Computed values

## LiInGe2O6 (Pbca)
r²SCAN results
volume: 12.1 Å³/atom

## Nb2Te2S (P21/m)
r2SCAN+rVV10 results
volume: 22.6 Å³/atom

## LuCoAl (Amm2)
r²SCAN results
volume: 16.7 Å³/atom

## La2Zn7Ga (P4mm)
r²SCAN results
volume: 19.4 Å³/atom

## Cu8Ga (I4/mmm)
r²SCAN results
volume: 11.8 Å³/atom

## ordered W0.5Mo0.5C (Pmm2)
r²SCAN results
volume: 10.4 Å³/atom

## SrNb2O4 (Pbcm)
r²SCAN results
volume: 13.4 Å³/atom

## KSrBiHfO6 (F-43m)
HSE results
volume: 14.1 Å³/atom

## Li2TlBr5 (Cm)
r2SCAN+rVV10 results
volume: 34.1 Å³/atom

## Y3N2 (R-3m)
r²SCAN results
volume: 18.5 Å³/atom

## Ni2Zn3Ge (Fd-3m)
r2SCAN+rVV10 results
volume: 12.8 Å³/atom

## HfPtAl (P-62c)
r²SCAN results
volume: 17.4 Å³/atom